{"formula": "EuGd2Se4", "sg": "I-42d, no. 122", "xc": "HSE06", "theoretical minimum direct band gap [eV]": 1.83, "theoretical band gap including spin-orbit coupling [eV]": 1.59}
{"formula": "MgFeCrO4", "sg": "Imma, no. 74", "case": "temperature: 300, mass of: Mg, mass: 137.3", "xc": "Boltzmann equation in the hybrid HSE06, with Mg's mass set to 137.3", "remark": "without scattering by spins", "orientationally averaged κph at T = 300 K from the BTE with HSE06 force constants and an artificial mass for one element [W/mK]": 23.09, "maximum directional κ_lat at T = 300 K from the phonon BTE with HSE06 force constants and an artificial mass for one element [W/mK]": 24.56, "lattice thermal conductivity along the least conductive direction at 300 K (BTE, HSE06, atomic mass of one element changed) [W/mK]": 22.33, "phonon thermal conductivity anisotropy (highest/lowest direction) at 300 K from the Boltzmann equation in HSE06, with mass substitution on one element": 1.10, "average isotopically pure lattice thermal conductivity at 300 K (BTE, HSE06, atomic mass of one element changed) [W/mK]": 24.42, "κ_lat(300 K) along the a axis from the BTE with HSE06 force constants and mass substitution on one element [W/mK]": 22.37}